At the r²SCAN on HSE06 geometries level, interstitial Si in silicon (Si) (charge +1, spin 1/2, about C3v symmetry, nucleus: Si with 4 Si at 2.35 to 2.39 Å, 5.19 Å from the atom with the most spin) (remark: this charge is never the stable one; rough, as it's sensitive to the k-mesh; the isotropic part lacks core polarization) shows an isotropic hyperfine constant a(²⁹Si) of -10.1 MHz and a ²⁹Si dipolar hyperfine coupling T (A∥ = a_iso + 2T) of -1.79 MHz.